Calculated properties

An O atom (bonded to 2 In and 2 Zn; 3.52 Å from the defect) at interstitial H (charge +1; as a hydroxyl; nearest metals Zn at 2.4 Å, Zn at 2.5 Å, Zn at 2.6 Å, In at 2.7 Å and Zn at 2.8 Å) in amorphous In-Zn oxide (In:Zn = 1:3) was studied in DFT-r2SCAN (remark: such values missed their lab check; a learned potential made the glass; includes a lasting rearrangement of the glass), where its quadrupole coupling C_Q of ¹⁷O equals 1.95 MHz and its field-gradient asymmetry η equals 0.76.

a single Rh adatom on Rh(111) with a quarter monolayer of C was studied in RPBE (remark: the same calculation in r2SCAN+rVV10 missed its lab check on metal adatoms; the added element's arrangement is assumed), where its adsorption energy from the free atom (negative if bound) equals -6.155 eV.

An O vacancy holding one H (charge 0; as H on metal; the missing O was bonded to 2 In and 1 Ga; nearest metals Ga at 1.8 Å, In at 2.2 Å, In at 2.4 Å, Ga at 3.3 Å and Zn at 3.3 Å) in reduced-density amorphous InGaZnO4 (ρ = 4.75 g cm⁻³) was studied in LAK on r2SCAN geometries (remark: not checked against measurements; a learned potential made the glass; it may ionize in a larger cell; this form is never the stable one in HSE06), where its standard deviation of the whole ESR pattern from In, Ga and H hyperfine splittings equals 118.8 mT, its standard deviation of the whole ESR pattern from In, Ga and H hyperfine splittings (without the nucleus that adds most) equals 75.9 mT and its participation ratio of the spin (as a share of a cell of about 170 atoms) equals 0.045.

AlH(CH3)2 adsorbed on Al/Co-terminated CoAl(110) was studied in rev-vdW-DF2 (remark: this method missed its lab check on binding energies; some starts fell apart, so it may be short-lived), where its harmonic free energy of adsorption at 10 Pa (200 °C) equals -1.29 eV, its harmonic free energy of adsorption at 10 Pa (300 °C) equals -1.04 eV and its harmonic free energy of adsorption at 10 Pa (400 °C) equals -0.79 eV.

Within PBEsol + Kubo-Greenwood, random substitution of rhodium by silicon in rhodium silicide RhSi [Pnma, #62] (Rh-site fraction 24%, overall site fraction 12.0/100, no phonons, direction-averaged) (remark: not checked against measurements; the host has few or slow carriers, so it may be off severalfold; a cell changed shape, which a film might not allow) is found to have a residual resistivity of 269 μΩ cm and a residual resistivity per defect concentration of 22 μΩ cm per % of sites.

Within harmonic transition-state theory on r2SCAN+rVV10//rev-vdW-DF2, the reaction Al(N(CH3)2)2(CH3O)* → Al(N(CH3)2)2* + CH3O* on Al-terminated Al3Ta(110) (remark: the same calculation in rev-vdW-DF2 missed its lab check on barriers) is found to have a log10 of the forward rate constant in s⁻¹ (200 °C) of 5.1, a log10 of the forward rate constant in s⁻¹ (300 °C) of 6.7, a log10 of the forward rate constant in s⁻¹ (400 °C) of 7.8, a log10 of the backward rate constant in s⁻¹ (300 °C, per site at unit coverages) of 10.8 and a log10 of the reaction probability per collision from the gas (300 °C) of 0.0.

the aqueous cleavage of the Si-O bond of Si(OSiH3)2F-OSiH3 (a cluster model of SiO2) by water (helped by HF) (3 further explicit waters, etchant at 1 mol/L, associative path) was studied in r2SCAN-D4/SMD//B3LYP-D4 (remark: this method missed its lab check), where its Gibbs energy barrier at 25 °C (largest rise from the reactants or any minimum reached first) equals 57.7 kJ/mol and its log10 of the Eyring rate per bond in s⁻¹ (25 °C, 1 mol/L of etchant) equals 2.7.

wurtzite Al0.67Sc0.33N with 16.7% Y on the cation sublattice (film orientation (0001), -1% biaxial strain, Al24Sc16Y8N48 simulation cell, one quasi-random structure) was studied in r2SCAN+rVV10, where its effective coordination number of Al equals 3.9, its mean bond length of Al equals 1.914 Å, its effective coordination number of Sc equals 4.0, its mean bond length of Sc equals 2.092 Å, its effective coordination number of Y equals 4.1 and its mean bond length of Y equals 2.223 Å.

The etch step (*O)SiF3 + CHF3(g) → *OCHF2 + SiF4(g) (CHF3 breaking the last Si-O back bond; once the site has reacted with 2 HF) on (101) surface of α-cristobalite SiO2 with a single-silanol density of 4.9 nm⁻² (1.63 nm² surface cell) was studied in r2SCAN+rVV10, where its highest occupied level of the slab (before the step, relative to vacuum) equals -8.26 eV, its lowest unoccupied level of the slab (before the step, relative to vacuum) equals -1.62 eV and its change in the cell's outward dipole (at the transition state, from the surface before the step) equals 0.07 e Å.

Within DFT (LDA), zinc blende AlN with Ge on 18.8% of the cation sites and compensating vacancies on 6.25% of the cation sites (stress-free, one quasi-random Al36Ge9N48 cell) (remark: the same calculation in HSE06 missed its lab check) is found to have a calculated band gap (counting any defect levels) of 1.68 eV.

a free-standing (100) film of 6 cation layers cut from antipolar orthorhombic (Pbca) HfO2 (indexed on a 10.0 × 5.2 × 5.0 Å cell, with 2 × (O replaced by NH) on each face per 26 Å² cell) was studied in r2SCAN+rVV10 (remark: not checked against measurements), where its change from the bulk in the spacing between cation layers 1 and 2 (counted from the surface, mean of both faces) equals -5.7 %, its change from the bulk in the spacing between cation layers 2 and 3 (counted from the surface, mean of both faces) equals -0.3 % and its change from the bulk in the spacing between cation layers 3 and 4 (counted from the surface, mean of both faces) equals -0.2 %.

A surface Si atom (bonded to 3 Co and 2 Si, and to Al of the adsorbate; level with the adsorbate-free surface's top heavy atom; one of 3 alike) beside reacted AlHMe2 (split into CH3Al (on Co and Si), H (on Co and Si) and CH3 (on Si)) on CoSi2(111) (bare, Si-Co-Si termination) (surface coverage 0.91 nm⁻²) was studied in r2SCAN ΔSCF on r2SCAN+rVV10 geometries (remark: its lab check passed, but had no case like this; other products may be lower), where its core-level Si 2p3/2 binding energy (from the Fermi level, calibrated to one measured line) equals 98.73 eV, its core-level Si 2p3/2 binding-energy shift (relative to the substrate's own line) equals -0.66 eV, its initial-state part of the Si 2p3/2 shift (relative to the substrate's own line) equals -0.45 eV and its final-state (screening) part of the Si 2p3/2 shift (relative to the substrate's own line) equals -0.21 eV.

the rupture of the Si–N bond of Si(OH)3-NHSiH3 (a model cluster for silicon nitride) by a water molecule with the aid of the F⁻ anion in aqueous solution (with 3 extra water molecules treated explicitly, 1 mol L⁻¹ etchant, direct pathway involving no adduct) was studied in ωB97M-V/SMD//B3LYP-D4 (remark: this method missed its lab check; the change with temperature is unreliable; ωB97M-V's Si-N barriers are far below those from measured etch rates), where its Gibbs energy barrier at 80 °C (largest rise from the reactants or any minimum reached first) equals 85.7 kJ/mol and its log10 of the Eyring rate per bond in s⁻¹ (80 °C, 1 mol/L of etchant) equals 0.2.

lone titanium adatom on suspended monolayer 1H-MoTe2 with one oxygen dopant replacing an Te atom of the upper face was studied in r2SCAN+rVV10 (remark: not checked against measurements; a trap on the path costs more to leave; assumes that the spin changes freely), where its barrier to pass through the sheet from where it lands (from above) equals 2.27 eV and its barrier to pass through the sheet from where it lands (from below) equals 1.73 eV.

O in an interstitial position in zincblende AlP [F-43m, #216] (-2 charge state, excluding phonon scattering by free carriers) was studied in r2SCAN + T-matrix and Boltzmann transport (remark: this method missed its lab check on dopants that give free carriers; the defect's scattering is probably a little low), where its lattice thermal conductivity at 300 K (1e17 defects/cm³) equals 106 W/(m K), its lattice thermal conductivity at 300 K (1e18 defects/cm³) equals 104 W/(m K), its lattice thermal conductivity at 300 K (1e19 defects/cm³) equals 90.1 W/(m K), its lattice thermal conductivity at 300 K (1e20 defects/cm³) equals 49.0 W/(m K) and its lattice thermal conductivity at 300 K (1e21 defects/cm³) equals 18.1 W/(m K).

Within r2SCAN with spin–orbit coupling + Boltzmann transport with a constant mean free path, B33 HfNi [Cmcm] (r2SCAN structure, axes a < c < b) (remark: not checked against measurements) is found to have a transverse orbital magnetoresistance Δρ/ρ (averaged over three axes, with field times mean free path at 100 T nm) of 0.95 %, a transverse orbital magnetoresistance Δρ/ρ (averaged over three axes, with field times mean free path at 1000 T nm) of 33 %, a longitudinal orbital magnetoresistance Δρ/ρ (averaged over three axes, with field times mean free path at 100 T nm) of 0.52 % and a longitudinal orbital magnetoresistance Δρ/ρ (averaged over three axes, with field times mean free path at 1000 T nm) of 17 %.

the unimolecular decomposition of TaO2(OH)(g) to TaO(OH)(g) and O(g) was studied in PBE0-D3(BJ)//ωB97X-D3(BJ) (remark: not checked against measurements), where its bond dissociation energy at 0 K equals 6.55 eV.

Methoxo(methyl)bis(methylcyclopentadienyl)hafnium adsorbed on a full inhibitor layer of acetic acid (bound by AcOH → C2H3O2* + ½ H2; 6.7 per nm²), less one molecule per cell, on clean (111) surface of copper (10 Pa gas pressure, 1.48 nm² cell) was studied in transition-state theory on r2SCAN+rVV10 (remark: not checked against measurements; the inhibitors move aside, over an unknown barrier; with estimated vibrations), where its log10 of the equilibrium fractional coverage by the intact molecule, ignoring reactions (250 °C) equals -8.3.

Within DFT-r2SCAN, the nearest metal to an H on metal at interstitial H (charge -1) in In-Ga-Zn oxide (amorphous, 3:1:1 metal atomic ratio) (remark: such values missed their lab check; a learned potential made the glass; some sites include a lasting rearrangement of the glass; most sites probably have a lower form) is found to have a size of the quadrupole coupling C_Q of ⁶⁷Zn (mean over 4 sites where that is Zn) of 16.4 MHz, a size of the quadrupole coupling C_Q of ⁶⁷Zn (lowest of 4 sites where that is Zn) of 12.6 MHz, a size of the quadrupole coupling C_Q of ⁶⁷Zn (highest of 4 sites where that is Zn) of 20.9 MHz and a scatter (1σ) of the size of the quadrupole coupling C_Q of ⁶⁷Zn (over 4 sites where that is Zn) of 4.1 MHz.

Si_Nb–V_Nb defect complex in niobium silicide NbSi2 [P6222, #180] was studied in DFT-r2SCAN (remark: this method missed its lab check on diffusion in compounds), where its effective formation energy (stoichiometric crystal at 300 °C) equals 5.39 eV.

Within DFT-r2SCAN, sulfur replacing nitrogen at the intrinsic stacking fault on the (111) plane in BN [F-43m, #216] (net charge +1 e) (remark: not checked against measurements) is found to have a segregation energy (on the site nearest the fault plane, negative if bound, from the side of the polar fault on which the guest's energy is lower) of -0.092 eV and a segregation energy (on the lowest site near the fault, negative if bound, from the side of the polar fault on which the guest's energy is lower) of -0.118 eV.

Within transition-state theory on HSE06-D3(BJ)//r2SCAN+rVV10, the reaction O-[C5H13O2Si]* + MoO2Cl2 → O-MoO2Cl* + [C5H13O2Si]Cl* at a full inhibitor layer of trimethoxy(propyl)silane (bound by Si(nPr)(OMe)3 + H* → SiC5H13O2* + CH4O; 2.3 per nm²), less one molecule per cell, on hydroxylated (-111) surface of monoclinic ZrO2, with 4.5 bridging OH groups per nm² (10 Pa gas pressure, 1.33 nm² cell) (remark: not checked against measurements; the product can fall back, so it assumes a further step that takes 1 s; with estimated vibrations) is found to have a log10 of the net rate per site in s⁻¹, ignoring competing reactions (250 °C) of -10.5, a log10 of the net rate per site in s⁻¹, ignoring competing reactions (400 °C) of -8.1 and a log10 of the net rate per site in s⁻¹, ignoring competing reactions (550 °C) of -6.6.

Within r2SCAN molecular dynamics, the recoil ejection of F from the surface of F/Si(100)-(2×1) (two F per dimer, one on each atom) (PKA: outermost F with 1 F–Si bond to the surface, E_PKA = 6.914 eV, direction: outward normal, cell: 1.18 nm², temperature: 0 K, one trajectory) is found to have a rise of the F (at 6.73 fs) of 0.53 Å, a rise of the F (at 14.89 fs) of 1.06 Å, a rise of the F (at 25.39 fs) of 1.58 Å, a rise of the F (at 36.52 fs) of 2.01 Å, a rise of the F (at 52.98 fs) of 2.52 Å and a rise of the F (at 72.05 fs) of 3.03 Å.

SiBrI* → SiI* + Br* on the Si/Ti-terminated C54-TiSi2(131) surface (lattice parameters a < b < c) was studied in RPBE//rev-vdW-DF2 (remark: a bond is so stretched that an adsorbate may be little more than its pieces; the barrier may be far too high, as the path may not begin at the reactant's lowest pose; the saddle is mainly another motion than the bond's breaking), where its activation barrier from the adsorbed reactant equals 0.72 eV.

Within DFT-PBEsol, antipolar Pbca ZrO2 co-doped with 3.12% La and 3.12% Gd on the cation sublattice and charge-compensated by 1.56% vacancies on the O sublattice (zero stress, one Zr30LaGdO63 special quasirandom structure (SQS)) (remark: not checked against measurements) is found to have an energy relative to the polar Pca21 phase of -9.4 meV per formula unit.

Within r2SCAN+rVV10, rutile TiO2 with 2 Sc for Ti and 1 O vacancy in 8 formula units (lowest arrangement found, (110) film at 0% biaxial strain, space group Imm2, the ideal rutile cell's axes a ≤ b) (remark: this method missed its lab check; for one orientation of the dopants; r2SCAN+rVV10 missed a lab check of how strain shifts anatase's soft mode; undoped rutile TiO2 comes out much too soft) is found to have a soft-mode frequency along a of 223 cm-1, a soft-mode frequency along b of 223 cm-1, a soft-mode frequency along c of 268 cm-1, a soft-mode share of the ionic permittivity along a of 0.51, a soft-mode share of the ionic permittivity along b of 0.51 and a soft-mode share of the ionic permittivity along c of 0.42.

A C atom (in C6H16HfN2; bonded to 3 H and N; one of 2 alike) of the adsorbed product of the step N-H* + N-Hf(NEtMe)3* → (N)2Hf(NEtMe)2* + HNEtMe (earlier: Hf(NEtMe)4 binds at N-H and loses NEtMe as HNEtMe) on (0001)-oriented β-Si3N4 with surface concentrations of 6.0 × 10¹⁴ NH2/cm² and 6.0 × 10¹⁴ NH/cm² (surface coverage 0.67 nm⁻²) was studied in r2SCAN on r2SCAN+rVV10 geometries (remark: the product may have lower forms), where its Bader charge of C (ground state) equals 0.36 e, its Bader charge of C (with the core hole, counting its charge) equals -0.76 e and its adsorbate's gain of Bader electrons with the core hole (which overstates the charge transfer) equals 0.15.

Within ωB97X-D3(BJ), gaseous Mo(PF3)5 (name: pentakis(trifluorophosphine)molybdenum) is found to have a zero-point energy of 1.497 eV.

Within r2SCAN molecular dynamics, the recoil ejection of F from the surface of fluorinated α-Al2O3(1-102), with 8.2 terminal F and 8.2 bridging F per nm² (F atom 0.01 Å below the topmost atom, with 1 F-Al bond to the surface, recoil along the outward surface normal, 1.22 nm² cell, 0 K) (remark: not checked against measurements) is found to have a threshold recoil energy of 8.31 eV and a ratio of the threshold recoil energy to the frozen-atom removal energy of 1.19.

Within rev-vdW-DF2, substitutional C on the Te site in freestanding 2H-WTe2 monolayer (remark: not checked against measurements) is found to have a formation energy when neutral (from graphite and solid Te) of 2.00 eV.

Trichloro(cyclopentadienyl)hafnium adsorbed on a full inhibitor layer of bis(dimethylamino)dimethylsilane (bound by SiMe2(NMe2)2 → SiC4H12N* + C2H6N*; 1.3 per nm²) on clean (110) surface of tungsten (1.48 nm² supercell) was studied in rev-vdW-DF2//r2SCAN+rVV10 (remark: not checked against measurements), where its molecular adsorption energy (negative if bound) equals -0.48 eV.

Within LAK on r2SCAN geometries, a Ga atom (bonded to 4 O; 3.99 Å from the defect) at interstitial H (charge +1; as a hydroxyl; nearest metals Ga at 2.4 Å, Ga at 2.4 Å, Ga at 2.9 Å, Ga at 3.1 Å and Ga at 3.7 Å) in amorphous Ga-Zn-O with Ga:Zn = 1:1 (remark: such values missed their lab check; a learned potential made the glass) is found to have a quadrupole coupling C_Q of ⁷¹Ga of 14.5 MHz.